Simulation summary

## Zr3Nb2WN6 (P3m1)
PBEsol results
bulk modulus K: 304 GPa

## Ga₂AlSb₃ (I4̄m2, No. 119), uniaxial strain ε = +3.6% along [100]
SCAN0 results
calculated band gap: 1.3 eV

## Co₂AlSi₂ (P3̄m1, No. 164), +1.5% (101̄0) biaxial strain, out-of-plane dimension fixed
PET-OMat-S (machine-learned potential) results
lowest optical phonon frequency at Γ (imaginary shown as negative): 186.4 cm⁻¹

## ordered ZnS₀.₅Te₀.₅ (P4̄m2, No. 115), uniaxial strain ε = +1.6% along [001]
r2SCAN results
mean atomic volume: 24 Å^3/atom

## YScInN₃ (P3m1, No. 156), -2.25% (101̄0) biaxial strain, out-of-plane dimension fixed
DD-RSH-CAM results
calculated band gap: 2.3 eV

## KScCdF₆ (P312, No. 149)
HSE06 results
theoretical density: 3.215 g/cc
mean nearest-neighbour distance: 2.129 Å
a-axis lattice constant: 5.792 Å
⟨dNN⟩ (K site, 6-fold coordination): 2.732 Å

## K₃P (tripotassium phosphide) (P6₃/mmc, No. 194), +1.2% equibiaxial strain in (0001)
vdW-DF-cx results
elastic strain energy: 1.219 meV atom⁻¹
avg. in-plane stress (+ = tension): 0.455 GPa

## RbMoTeO6 (P312), -0.5% uniaxial strain along [0001]
HSE06 results
average DOS within approximately ±0.2 eV of the Fermi level: 0.167 states/eV per atom

## Ga2TaNbO8 (Cm)
BEEF-vdW results
remark: doubtful
me*: 1.97 m_0

## ScPt₂In (P4/mmm, No. 123)
PBEsol results
bulk modulus K: 159 GPa

## Ta₃Ni (Pm3̄n, No. 223), fixed Ta₃Pd cell
LDA results
calculated band gap: 0.0 eV

## rhombohedral Ba₂BiSbO₆, +2% equibiaxial strain in (0001)
r2SCAN results
lowest optical phonon frequency at Γ (imaginary shown as negative): 68.13 cm⁻¹
mean clamped-ion dielectric constant: 4.956
polarization-averaged long-wavelength refractive index: 2.226
birefringence Δn (ne − no): -0.065

## ZnWO₄ (zinc tungsten oxide) (P2/c, No. 13)
DSH results
calculated band gap: 5.4 eV

## Cu₄ZrS₄ (I4̄2m, No. 121)
PBEsol results
remark: without LO-TO splitting
highest phonon wavenumber at q = 0 (without LO–TO splitting): 436 cm⁻¹

## NaCd₂GaSe₃S (Cm, No. 8)
PBEsol results
calculated direct band gap: 1.151 eV

## Hf₂TiS₄Se₂ (Cm, No. 8)
DD-r2SCANH+SOC results
calculated direct band gap: 1.562 eV

## BaPdGe₃ (I4mm, No. 107), uniaxial strain ε = -2% along [110]
HISS results
calculated band gap: 0.0 eV

## Ga3AlP3N (Pm)
MACE-MPA-0 (machine-learned potential) results
heat of formation: -0.4 eV per atom

## MgCu₂GeTe₃Se (Cm, No. 8)
evGW@r2SCAN results
calculated band gap: 0.6 eV

## CuAg (P3̄m1, No. 164)
PBEsol results
heat of formation: 0.1 eV per atom

## GeH₃Cl (monochlorogermane) (Cmc2₁, No. 36), at 3 gigapascals
PET-OMat-S+D3(BJ) (machine-learned potential) results
remark: without LO-TO splitting
highest phonon wavenumber at q = 0 (without LO–TO splitting): 2192 cm⁻¹

## Ge₃Si₆C (Cm, No. 8)
r2SCAN+rVV10 results
remark: doubtful: the gap is so narrow that the bands may be crossed or inverted
calculated direct band gap: 0.519 eV

## KAgF₆ (R3̄m, No. 166)
PBEsol results
lowest optical phonon frequency at Γ (imaginary shown as negative): -46.97 cm⁻¹
mean clamped-ion dielectric constant: 2.926
polarization-averaged long-wavelength refractive index: 1.710

## CuNiO₂ (C2/m, No. 12)
r2SCAN+rVV10 results
remark: doubtful
net magnetization: 0.2 μB/atom

## SnCdSe2 (Pmmn)
r2SCAN+rVV10 results
calculated band gap: 0.2 eV

## VNbO₅ (P4/nmm, No. 129)
PBEsol+U+D3(BJ)-ATM results
remark: doubtful
me*: 1.77 m_0

## ordered Mo₂Sn₀.₅Ge₀.₅C (P6̄m2, No. 187)
HSE06 results
calculated band gap: 0.0 eV

## Zr2Si (P63/mmc)
PBEsol results
room-temperature resistivity: 36 μΩ-cm
experiment: Zr2Si (tetragonal, I4/mcm): resistivity = 49.4 μΩ cm

## In4Al2N5Sb (P3m1)
r2SCAN results
theoretical density: 5.950 g/cc
mean nearest-neighbour distance: 2.086 Å
a-axis lattice constant: 3.544 Å
lattice parameter c: 18.09 Å
⟨dNN⟩ (Sb site, 4-fold coordination): 2.672 Å

## TiRuGe (P6̄2m, No. 189)
MACE-MPA-0 (machine-learned potential) results
remark: doubtful: it relaxed to a cell whose proportions differ from the given one's by over 8%
mean atomic volume: 15 Å^3/atom

## Ge₃Si₁₁ (R3m, No. 160)
HSEsol+SOC results
calculated band gap: 1.0 eV

## Al2TeSe (R3m)
rev-vdW-DF2 results
elastic constant C13: 9.71 GPa
elastic constant C33: 29.43 GPa
elastic constant C44: 7.91 GPa
Poisson's ratio (Hill): 0.250